First-principles data

| formula | symmetry | case | functional | density of states within about 0.2 eV of the Fermi level [states/eV per atom] |
|---|---|---|---|---|
| PtAs2 | C2/m | (001) surface, 16.6 Å film | PBEsol | 0.410 |